Simulation summary

Compound; System; Method; Remark; Result
HI* dissociation into H* and I* on Cl-covered Ru(0001) (6.9 Cl atoms nm⁻²); 1.02 nm² cell; harmonic transition-state theory on optB88-vdW//rev-vdW-DF2; the same calculation in rev-vdW-DF2 missed its lab check on clean surfaces' barriers; "log10 of the forward rate coefficient in s⁻¹ at 200 °C 11.4; log10 of the forward rate coefficient in s⁻¹ at 300 °C 11.7; log10 of the forward rate coefficient in s⁻¹ at 400 °C 12.0; log10 of the backward rate constant in site⁻¹ s⁻¹ at 300 °C and unit coverages 2.3"
HCl-exposed hydroxylated m-ZrO2(001) (starting surface 7.5 bridging OH/nm², HCl uptake 3.7 per nm²); reaction HCl(g) → HCl(surface, split or whole), 1.07 nm² cell; RPBE//r2SCAN+rVV10; not checked against measurements; "mean reaction energy between zero coverage and this coverage -0.61 eV; coverage-averaged reaction energy, 1.9 nm⁻² → this coverage -0.56 eV"